Calculations on MoMnN (space group Fdd2) with DFT-PBE yield a total magnetic moment per atom of 0.75 μ_B/atom. With DFT-PBE, we obtain for orthorhombic Nb1 O8 Ti3 (space group C222) a total magnetic moment per atom of 0.04 μ_B/atom. With rev-vdW-DF2, we obtain for CuFeOTe (space group P4/nmm) (+1.2% biaxial strain in the (001) plane) a total magnetic moment per atom of 0.90 μ_B/atom. Calculations on orthorhombic chromium tantalate (CrTaO₄) (space group Cmcm) with DFT-PBE yield a total magnetic moment per atom of 0.50 μ_B/atom. With DFT-PBE, we obtain for MnVAsSb (space group P3m1) a total magnetic moment per atom of 0.92 μ_B/atom. Calculations on orthorhombic Co3 Rh1 (space group Pmm2) (ε_[001] = -1.5%, uniaxial) with DFT-PBE yield a total magnetic moment per atom of 1.42 μ_B/atom. Calculations on tetragonal Cr2 F8 In1 Li1 (space group I422) ((001) biaxial strain, ε∥ = +2.4%, ε⊥ = 0) with LDA+U yield a total magnetic moment per atom of 0.67 μ_B/atom. Calculations on FeNbO4 (space group Cmmm) (spins alternating (010) planes) with LAK yield a total magnetic moment per atom of 0.00 μ_B/atom. With PBE+U, we obtain for orthorhombic F4 Fe1 O4 V3 (space group Ama2) a total magnetic moment per atom of 0.25 μ_B/atom. With DFT-PBE, we obtain for cubic ordered Hf₀.₅Zr₁.₅V (space group Fd3̄m) a total magnetic moment per atom of 0.00 μ_B/atom. With DFT-r2SCAN, we obtain for a 2D sheet of cobalt(II) chloride (CoCl₂) (uniaxial strain of +0.75% parallel to the shortest primitive vector) a total magnetic moment per atom of 1.00 μ_B/atom. With DFT-PBE, we obtain for hexagonal Cu3 Sb4 V2 (space group P6₃/mmc) a total magnetic moment per atom of 0.00 μ_B/atom.